First-principles data

When the ligand transfer O* + BBr3 → O-BBr2* + Br*, which hands Br to a top Hf atom (originally bonded to 6 O) on HfO2(-111) (monoclinic phase, bare surface) (1.31 nm² slab cell) is calculated with r²SCAN+rVV10, the Bader charge of the reacting Hf atom at the transition state is 2.69 e, the Bader charge of the reacting O atom at the transition state is -1.56 e, the Bader charge of the reacting B atom at the transition state is 1.97 e and the Bader charge of the reacting Br atom at the transition state is -0.66 e.